DFT results

Task: estimate the mBJ result for wurtzite AlAs (space group P63mc).
Answer: calculated band gap 2.37 eV
When AlAs (F-43m) is measured, the band gap is 2.13 eV (indirect).